At the r²SCAN+D3(BJ) level, monoclinic InSe (C2/m) (remark: doubtful: two programs disagree under rev-vdW-DF2) shows a lattice constant c of 4.760 Å.
At the PET-OMAD-S (machine-learned potential) level, tetragonal WZn₃N₄ (I4̄2m) shows a volume of 12.0 Å³/atom.